Calculated properties

RS-DDH predicts that germanium tetrabromide (#121) (at 3 GPa) has a theoretical energy band gap of 4.76 eV.

DFT (r2SCAN) predicts that orthorhombic barium metasilicate (-3.6% biaxial strain in the (100) plane, other dimensions held) has an average nearest-neighbor distance ⟨d<sub>NN</sub>⟩ of 1.800 Å, a shortest Si–neighbor distance in the first coordination shell of 1.591 Å and a largest Si–ligand distance in the first coordination shell of 1.667 Å.